Calculated properties

Within r²SCAN, an O atom (bonded to 2 Ga and 1 Zn; 3.15 Å from the defect) at an O vacancy (charge +2; the missing O was bonded to 1 In and 2 Ga; nearest metals Ga at 1.9 Å, Ga at 2.2 Å, In at 2.7 Å, Ga at 3.2 Å and Zn at 3.5 Å) in a-InGaZnO₄ at a low density of 5.24 g/cm³ (remark: such values missed their lab check; a learned potential made the glass) is found to have a quadrupole coupling C_Q of ¹⁷O of 4.07 MHz and a field-gradient asymmetry η of 0.82. Within HSE06 on r2SCAN geometries, an O atom (bonded to 3 In; 2.84 Å from the defect) at interstitial H (charge -1; as H on metal; nearest metals Ga at 1.5 Å, In at 2.3 Å, In at 2.9 Å, In at 3.1 Å and In at 3.3 Å) in amorphous phase of In-Ga-Zn-O with 2:1:1 cation stoichiometry (remark: such values missed their lab check; a learned potential made the glass; usually not the lowest form at this charge; includes a lasting rearrangement of the glass) is found to have a quadrupole coupling C_Q of ¹⁷O of 5.87 MHz. Within HSE06 on r2SCAN geometries, an O atom (bonded to 2 In and 2 Zn at 2.04 to 2.20 Å) in amorphous phase of In-Ga-Zn-O with 5:1:6 cation stoichiometry (defect-free quenched configuration #2) (remark: such values missed their lab check; a learned potential made the glass; the sign means little, as η is near 1) is found to have a quadrupole coupling C_Q of ¹⁷O of -4.03 MHz. Within r²SCAN, an O atom (bonded to 4 In at 2.15 to 2.24 Å) in amorphous In-Ga oxide (In:Ga = 1:1) (defect-free, quenched sample 4) (remark: such values missed their lab check; a learned potential made the glass) is found to have a quadrupole coupling C_Q of ¹⁷O of 2.72 MHz and a field-gradient asymmetry η of 0.21.